Ga4NiPt2Sr (R-3m, rhombohedral) was studied in r²SCAN, where its shear modulus G equals 31.8 GPa, its Young's modulus (Y) equals 85.1 GPa, its Poisson's ratio (μ) equals 0.34, its density ρ equals 9.44 g/cc, its bulk modulus −V(∂P/∂V) equals 83.0 GPa and its universal anisotropy equals 3.8.
Ge(BF4)2 (C2) was studied in r2SCAN+rVV10, where its shear modulus G equals 15.4 GPa, its Young's modulus (Y) equals 38.7 GPa, its Poisson's ratio (μ) equals 0.26, its density ρ equals 3.20 g/cc, its bulk modulus −V(∂P/∂V) equals 25.8 GPa and its universal anisotropy equals 0.97.
Within r²SCAN, Mg2NiAu (P4/mmm) is found to have a shear modulus G of 37.7 GPa, a Young's modulus (Y) of 99.6 GPa, a Poisson's ratio (μ) of 0.32, a density ρ of 8.08 g/cc, a bulk modulus −V(∂P/∂V) of 92.2 GPa and a universal anisotropy of 3.3.
Co3Cu2Y (P6/mmm, hexagonal) was studied in r²SCAN, where its shear modulus G equals 56.0 GPa, its Young's modulus (Y) equals 146 GPa, its Poisson's ratio (μ) equals 0.31, its density ρ equals 7.72 g/cc, its bulk modulus −V(∂P/∂V) equals 127 GPa and its universal anisotropy equals 0.07.